Computed values

compound	symmetry	case	method	result	measured
FeMn8Ge7N16	P-4	-	r²SCAN	density 5.48 g/cm³; energy above competing phases 19 meV/atom; cohesive energy 4.58 eV/atom; states at Fermi level 0.06 per eV per atom	-
Hg2MgEr	Fm-3m	-	LDA	density 11.84 g/cm³; states at Fermi level 0.31 per eV per atom	-
MoF3	C2/m	-	r2SCAN+rVV10	density 4.92 g/cm³; cohesive energy 4.70 eV/atom	MoF3 (VF3 type, rhombohedral, R-3c): density 4.64 g/cm³ (powder, directly observed density, not X-ray)
PbRaF6	Cmme	-	r²SCAN	density 7.03 g/cm³; energy above competing phases 33 meV/atom; cohesive energy 4.11 eV/atom	-
CuBTe2	I-42d	-	r²SCAN	density 6.32 g/cm³; energy above competing phases 146 meV/atom; cohesive energy 3.56 eV/atom	-
LiMg4Cu4Ge4	P-43m	-	PBEsol	density 5.20 g/cm³; energy above competing phases 47 meV/atom; states at Fermi level 0.29 per eV per atom	-
PtMgLi	F-43m	-	r²SCAN	density 6.73 g/cm³; energy above competing phases 246 meV/atom; cohesive energy 3.42 eV/atom; states at Fermi level 0.49 per eV per atom	-
Ta3TiO6	R-3	-	r2SCAN+U	density 8.75 g/cm³; energy above competing phases 10 meV/atom	-
strontium zinc oxide	Pnma	-	r²SCAN	density 5.59 g/cm³; energy above competing phases -13 meV/atom; cohesive energy 4.56 eV/atom	-
CoPtP4	P21/c	-	r²SCAN	density 7.26 g/cm³; energy above competing phases 115 meV/atom; cohesive energy 4.53 eV/atom; states at Fermi level 0.40 per eV per atom	-
chalcopyrite BeGeP2	-	-	r²SCAN	density 3.40 g/cm³; energy above competing phases -40 meV/atom; cohesive energy 3.95 eV/atom	-
Sc6YSe8	Immm	-	r²SCAN	density 4.97 g/cm³; energy above competing phases 16 meV/atom; cohesive energy 5.16 eV/atom; states at Fermi level 0.48 per eV per atom	-
gallium antimonate	P-421m	-	r2SCAN+rVV10	density 6.62 g/cm³; energy above competing phases -106 meV/atom; cohesive energy 4.74 eV/atom	GaSbO4 (tetragonal, P42/mnm): density 6.57 g/cm³ (powder, from lattice parameters, X-ray density)
AcLa2Po3	P-3m1	-	r²SCAN	density 8.27 g/cm³; energy above competing phases 0 meV/atom; cohesive energy 4.45 eV/atom; states at Fermi level 0.76 per eV per atom	-
Bi2Sr2O7	Imma	-	r²SCAN	density 7.03 g/cm³; energy above competing phases -58 meV/atom; cohesive energy 4.42 eV/atom	-
GaLiP2S6	R3	-	r²SCAN	density 2.64 g/cm³; energy above competing phases 5 meV/atom; cohesive energy 3.52 eV/atom	-
PdHo2Ge6	Amm2	-	r²SCAN	density 8.17 g/cm³; energy above competing phases 84 meV/atom; states at Fermi level 0.22 per eV per atom	-
GeSiN2	P3m1	-	r2SCAN+rVV10	density 4.24 g/cm³; energy above competing phases 472 meV/atom; cohesive energy 4.99 eV/atom	-
LiCrC2O6	R-3	-	r2SCAN+U	density 3.29 g/cm³; energy above competing phases -53 meV/atom	-
Ga4Au3CuTe8	P-4	-	r2SCAN+rVV10	density 7.02 g/cm³; cohesive energy 3.23 eV/atom	-
Mo2FeBa3O9	P4mm	-	r²SCAN	density 6.69 g/cm³; cohesive energy 5.75 eV/atom; states at Fermi level 0.146 per eV per atom	-
Pt4Ge3Sb2Te3	P1	-	r2SCAN+rVV10	density 10.62 g/cm³; energy above competing phases 20 meV/atom; cohesive energy 4.64 eV/atom	-
MoTiC2	P63/mmc	-	r²SCAN	density 6.91 g/cm³; energy above competing phases -5 meV/atom; cohesive energy 7.01 eV/atom; states at Fermi level 0.08 per eV per atom	-
VTiO4	I41md	-	r2SCAN+U	density 4.45 g/cm³; energy above competing phases 21 meV/atom	-
Al4Ga3AgTl2S12	P1	-	r²SCAN	density 3.87 g/cm³; energy above competing phases 24 meV/atom; cohesive energy 3.93 eV/atom	-
FeBa2KGe2O8	P-3m1	-	r2SCAN+U	density 5.09 g/cm³; energy above competing phases 61 meV/atom	-
CdCsBr2Cl	P4/mmm	-	r²SCAN	density 4.52 g/cm³; energy above competing phases 20 meV/atom; cohesive energy 2.72 eV/atom	-
β-bismuth monoiodide	C2/m	-	r2SCAN+rVV10	density 6.95 g/cm³; energy above competing phases 13 meV/atom; cohesive energy 2.33 eV/atom	-
ZrNb2C3	P63/mmc	-	r²SCAN	density 7.21 g/cm³; energy above competing phases 103 meV/atom; cohesive energy 7.58 eV/atom; states at Fermi level 0.29 per eV per atom	-
BiHf3	I-4	-	r2SCAN+rVV10	density 13.51 g/cm³; energy above competing phases 4 meV/atom; cohesive energy 5.86 eV/atom; states at Fermi level 0.59 per eV per atom	-
ScLiSe2	I41/amd	no spin	r²SCAN	density 4.26 g/cm³; cohesive energy 4.46 eV/atom	-
CoLiB4	Cmmm	-	r²SCAN	density 3.74 g/cm³; energy above competing phases 132 meV/atom; cohesive energy 5.30 eV/atom; states at Fermi level 0.28 per eV per atom	-